## Ca3As2S6 (space group P-1), (001) surface, against: CdTe
band alignment in G0W0 (on r²SCAN's bands) results
IP (G0W0): 6.58 eV
G0W0 electron affinity: 3.38 eV
ΔE_c relative to CdTe (G0W0, most stable surface): 1.10 eV
E_v(CdTe) − E_v (G0W0, lowest-energy facet): 0.29 eV
limiting band-offset barrier for carriers from CdTe (G₀W₀): 0.29 eV

## KMnS2 (space group Pnma)
r²SCAN results
compression modulus: 33 GPa

## BaSc15C10 (space group Im-3m)
r²SCAN results
ρ_calc: 3.58 g/cm³
E_hull (compound itself excluded from the hull): 70 meV/atom
atomization energy per atom: 5.86 eV/atom
density of states at the Fermi level: 0.23 per eV per atom

## SmOI (space group P4/nmm)
r²SCAN results
ρ_calc: 6.29 g/cm³
E_hull (compound itself excluded from the hull): -187 meV/atom

## Ni3P (space group Pnma), (301) surface, NM calculation
r²SCAN+rVV10 results
E_vac − E_F: 5.03 eV

## KTa8B2Te8 (space group Cm)
r²SCAN results
modulus of rigidity (G): 12 GPa
elastic modulus (E): 30 GPa

## Pb3CuRu4O14 (space group R-3m)
GGA-PBEsol results
magnetic moment: 0.00 μ_B/atom

## InIr3Te2S3 (space group P2_12_12_1)
HSE results
computed minimum direct energy gap: 0.92 eV

## ZnInO(PO4) (space group C2/c)
HSE results
computed energy gap: 4.67 eV

## Lu15RuW8O48 (space group P2)
r²SCAN results
modulus of rigidity (G): 82 GPa
elastic modulus (E): 212 GPa

## PtAg3 (space group P6_3/mmc)
r²SCAN results
magnetic moment: 0.00 μ_B/atom

## Ti3CN (space group P3m1)
r²SCAN results
remark: the magnetic order is undecided
largest site-resolved magnetic moment: 0.30 μ_B
net magnetization: 0.00 T
spin polarization ratio at the Fermi energy (absolute value): 0.00 %
energy of the lowest non-ferromagnetic order relative to the ferromagnetic state: -3 meV per magnetic atom

## Hf8Ti24CuC20S16 (space group R3m)
r²SCAN results
ΔH_f: -1.27 eV/atom

## Sr3CuAsTe2 (space group P63/mmc)
r²SCAN+rVV10 results
modulus of rigidity (G): 30 GPa
elastic modulus (E): 75 GPa

## YAP (YAlO3)
r²SCAN results
stabilization energy due to electron self-trapping: 0.44 eV
self-trapped electron level depth: 1.48 eV

## beta-GaGeTe, (10-11) surface
r²SCAN+D4 results
remark: may be polar
surface energy σ: 0.79 J m-2